First-principles data

amorphous InGaZnO$_4$ surface with OH at an areal density of 6.9 nm⁻², N atom (bonded to 2 C and Ta, and to Ga of the surface) of intact adsorbed Ta(NMe2)5, 0.86 nm⁻² coverage by r2SCAN ΔSCF on r2SCAN+rVV10 geometries (remark: its lab check passed, but had no case like this; one small patch, and a learned potential made the glass; the surface is metastable, as it has a lower form; at best metastable, as a reacted form is lower) → N 1s core-electron binding energy (CEBE) from the adsorbate-free substrate's vacuum level on a scale anchored to one measured line 402.97 eV
reaction Ir(EtCp)(CO)2* → Ir(CO)2* + (EtCp)* on Ir(111) by RPBE//rev-vdW-DF2 → activation energy from the adsorbed reactant 0.29 eV, energy of the activated complex relative to the reactant in the gas phase -0.79 eV
Pt in No. 225, substrate-free layer, 0.45 nm thick, parallel to the (111) plane, thickness 2 ML, temperature 300 K, current direction [10$\bar{1}$] by GGA-PBEsol (remark: not checked against measurements) → ballistic conductance per unit width at E − E$_F$ = -0.2 eV 11.7 G₀/nm, ballistic conductance per unit width at E − E$_F$ = -0.1 eV 12.3 G₀/nm, ballistic conductance per unit width at E − E$_F$ = +0.1 eV 11.6 G₀/nm, ballistic conductance per unit width at E − E$_F$ = +0.2 eV 9.34 G₀/nm
the gas-phase ion-pair formation e⁻ + Rh(allyl) → Rh⁺ + allyl⁻ + e⁻ by B2GP-PLYP-D3(BJ)//ωB97X-D3(BJ) (remark: not checked against measurements; an atom's spin-orbit lowering may be too small) → E$_{th}$ (thermochemical, 0 K) 10.23 eV
amorphous InGaZnO_x (In/Ga/Zn molar ratio 1/1/2), In atom (neighbours O at 2.09, 2.16, 2.19, 2.25, 2.27 and 2.29 Å; nearest metal Zn at 3.01 Å; 4.41 Å from the defect) at an O vacancy (charge +1; the missing O was bonded to 1 Ga and 3 Zn; nearest metals Ga at 1.8 Å, Zn at 2.1 Å, Zn at 2.2 Å, Zn at 2.2 Å and In at 2.9 Å) by LAK on r2SCAN geometries (remark: a learned potential made the glass; it may ionize in a larger cell; this form is never the stable one in HSE06) → integrated s spin density within the atom's PAW sphere 0.003 electrons, l = 1 projected spin population in the atom's PAW augmentation sphere 0.000 electrons, d-projected spin population within the atomic PAW sphere 0.000 electrons
pristine (111) facet of Ag, ordered monolayer of the thiol C18H38S (R-SH → RS* + ½ H2, R = octadecyl) by BEEF-vdW on rev-vdW-DF2 geometries (remark: not checked against measurements; without the metal adatoms that real thiolates bind; a small difference, which magnifies errors) → differential reaction energy per molecule from 3.97 to 4.63 molecules/nm² (negative = favorable) -1.8 eV, differential reaction energy per molecule from 4.63 to 5.56 molecules/nm² (negative = favorable) -1.4 eV
monoclinic HfO$_2$, H–N defect pair (H$_{i}$–N$_{i}$), charge +1, spin 1/2, about C1 symmetry, nucleus: O with 4 Hf at 2.15 to 2.27 Å, 2.58 Å from the atom with the most spin by PBEsol on HSE06 geometries (remark: this charge is never the stable one) → isotropic hyperfine interaction with the oxygen-17 nucleus -14.4 MHz, anisotropic ¹⁷O hyperfine coupling constant b (A∥ = a + 2b) -7.23 MHz, ¹⁷O quadrupolar coupling constant C$_Q$ -0.69 MHz, site spin magnetisation (Voronoi-cell integration) 0.045 electrons
amorphous GaZnO_x (Ga/Zn = 1/2), Zn atom (bonded to 4 O; 3.17 Å from the defect) at interstitial H (charge -1; as a hydroxyl; nearest metals Ga at 2.3 Å, Zn at 2.3 Å, Zn at 2.4 Å, Zn at 2.6 Å and Zn at 2.7 Å) by r²SCAN (remark: such values missed their lab check; a learned potential made the glass; metals trap two of the electrons, and in HSE06 such forms are almost never as stable as charge +1; includes a lasting rearrangement of the glass; the sign means little, as η is near 1) → C_Q(⁶⁷Zn) 17.3 MHz, EFG asymmetry parameter η 0.94
Al/Rh-terminated RhAl(110) with one Al atom 4.3 Å below the surface replaced by Br by BEEF-vdW on rescaled rev-vdW-DF2 geometries (remark: the same calculation in rev-vdW-DF2 missed its lab check on pure metals) → reaction energy for substituting Br for Al, consuming HBr(g) and yielding ½ H$_2$(g) and Al(s) 6.08 eV
N_O defect in a-Ga-Zn-O (Ga/Zn = 1/5), site average by DD-PBE0 (remark: a learned potential made the glass; not checked against measurements, and a related check on crystals missed) → (-1/+1) transition level below the conduction band 1.55 eV, (-1/+1) transition level above the valence band 2.04 eV
BOH adsorbed on Ru(0001) by optB88-vdW//rev-vdW-DF2 (remark: the same calculation in rev-vdW-DF2 missed its lab check) → formation energy referenced to gas-phase BH$_3$, H$_2$O and H$_2$ -2.64 eV
gas-phase dissociation GaCl2(OSiMe3)⁻ → GaCl(OSiMe3) + Cl⁻ by ωB97M-V//ωB97X-D3(BJ) (remark: not checked against measurements) → energy of dissociation at 0 K 2.31 eV
single Ca impurity atom in amorphous BN with sp² bonding, in charge state +2, E$_F$ = (E$_{VBM}$ + E$_{CBM}$)/2, averaged over the most favourable site per cell by r²SCAN (remark: not checked against measurements; the glass is a bond-switching model; the glass settled further in some cells) → heat of solution relative to bulk Ca -1.67 eV, dissolution energy with respect to a free Ca atom -3.78 eV
Si$_3$Ge (space group P-4m2) in which B replaces 0.694% of the Si atoms (2.5×10²⁰ cm⁻³), ordered alloy, periodic array of neutral dopants, site beside 4 Si, at the undoped r2SCAN lattice, site symmetry -42m, no spin-orbit coupling by LAK on r2SCAN geometries (remark: not checked against measurements; another form is close in energy, and other methods may prefer it) → ratio of doped to pristine band group velocity at the Fermi level, with supercell folding corrected for 0.99, unfolded spectral weight at the Fermi wave vector k$_F$ 99 %, proportion of the band's wavefunction weight on B sites at E = E$_F$ 0.9 %, contribution of the replaced host atom to the band at the Fermi surface before doping 0.4 %
wurtzite AlN in No. 186, B on the N site (B$_{N}$) by HSE (remark: the host's gap may be too narrow) → (+3/+4) transition level above the valence band 1.34 eV, (+3/+4) transition level below the conduction band 4.26 eV, (0/+1) donor level above the valence band 2.00 eV, (0/+1) donor level below the conduction band 3.60 eV, (-1/0) acceptor level above the valence band 2.85 eV, (-1/0) acceptor level below the conduction band 2.75 eV
the reaction CCHCHCHCO* → CCHCHCHC* + O* on Rh(111) precovered with 7.9 O per nm², 1.01 nm² cell by rev-vdW-DF2 (remark: the barrier may be too high, as the path starts above the reactants' lowest state; the layer rearranges into a higher form than its reference, and a lower one may exist; the search may have missed a lower arrangement of the layer) → TS C···O distance (bond cleavage) 1.85 Å, imaginary frequency of the transition state (magnitude, rigid slab) 497 cm⁻¹, q$_{ads}$(TS), net Bader charge -0.78 e, zero-point energy correction to the forward activation energy -0.06 eV
surface reaction SiF$_2$N(CH$_3$)$_2$* → SiFN(CH$_3$)$_2$* + F* on the Si-terminated MnP-type RhSi(011) surface (axes b < a < c) by optB88-vdW//rev-vdW-DF2 (remark: not checked against measurements) → ΔE of reaction with adsorbates at infinite separation -0.08 eV
NiSi$_2$ in No. 225, substrate-free layer, 0.62 nm thick, parallel to the (111) plane, atomic layers: 6, termination: Si on Ni (both surfaces), as-cut outer layer spacing: 0.78 Å, adsorbate: F (ordered, top surface, 8 atoms/nm²), temperature: 300 K, current direction: [10$\bar{1}$], projection: atomic spheres by r²SCAN → relative contribution of adsorbed fluorine to the ballistic conductance 3.3 %, ballistic conductance projected onto layer 1 from the top (Si), normalised to the total 8.4 %, ballistic conductance projected onto layer 2 from the top (Ni), normalised to the total 33.1 %, ballistic conductance projected onto layer 3 from the top (Si), normalised to the total 7.2 %, ballistic conductance projected onto layer 4 from the top (Si), normalised to the total 7.8 %, ballistic conductance projected onto layer 5 from the top (Ni), normalised to the total 30.0 %
amorphous InGaO_x (In/Ga = 1/2), O atom (bonded to 1 In and 2 Ga; 3.18 Å from the defect) at an O vacancy (charge +2; the missing O was bonded to 2 In and 1 Ga; nearest metals Ga at 2.1 Å, In at 2.4 Å, In at 2.7 Å, Ga at 3.0 Å and Ga at 3.4 Å) by r²SCAN (remark: not checked against measurements; a learned potential made the glass; without the cell's charged background, about 0.2 eV higher per unit of positive charge; with the core hole its sign may differ) → initial-state oxygen 1s core-electron binding energy minus its mean value in the film without defects 0.19 eV, O 1s binding energy shift in the initial-state approximation, relative to the same atom without the defect 0.57 eV
rutile SnO$_2$, N on the O site (N$_{O}$), charge +1, spin 1, about Cs symmetry, nucleus: Sn with 5 O at 2.00 to 2.07 Å and 1 N at 2.16 Å, 2.16 Å from the atom with the most spin by PBEsol on HSE06 geometries (remark: this charge is never the stable one; the isotropic part lacks core polarization) → isotropic ¹¹⁹Sn hyperfine coupling constant A$_{iso}$ 206 MHz, axial hyperfine parameter b(¹¹⁹Sn) in A∥ = a + 2b 2.00 MHz
B$_4$C in No. 8, interstitial N atom (N$_{i}$) by DD-RSH-CAM (remark: a lower state may be missing; this method missed its lab check) → (-1/0) acceptor level above the valence band 1.30 eV, (-1/0) acceptor level below the conduction band 2.72 eV
methylated amorphous SiO2 (a model of SiOCH), with 2.8 Si-CH3 and 1.4 OH per nm², inhibitor layer of isopropanol (bound by iPrOH + OH* → C3H7O* + H2O), 1.45 nm² cell by optB88-vdW//r2SCAN+rVV10 (remark: r2SCAN+rVV10 missed its lab check on layers' densities and losses; another form might fill its gaps; one patch of a glass that a learned potential made; the slab may have a lower form; this layer may not form) → reaction energy per added molecule from 0 to 0.7 per nm² -0.39 eV, reaction energy per added molecule from 0.7 to 1.4 per nm² 0.86 eV
gaseous Ta(NEt2)2⁺, singlet, rearranged, cation of: bis(diethylamido)tantalum by PBE0-D3(BJ)//ωB97X-D3(BJ) (remark: a ground state's spin is unsure) → singlet–triplet electronic energy gap (E$_T$ − E$_S$) 0.00 eV
silicon-doped Hf$_{0.5}$Zr$_{0.5}$O$_2$ in the polar Pca2_1 phase, Si on 6.25% of cation sites, (111) film with ε$_{xx}$ = ε$_{yy}$ = 0% in the film plane, one quasirandom Hf$_{15}$Zr$_{15}$Si$_2$O$_{64}$ supercell, monodomain, index 1 for the long axis, index 3 for the polarization direction relative to fluorite by DFT-LDA (remark: not checked against measurements) → elastic stiffness C$_{44}$ 69 GPa, elastic stiffness C$_{55}$ 40 GPa, elastic stiffness C$_{66}$ 100 GPa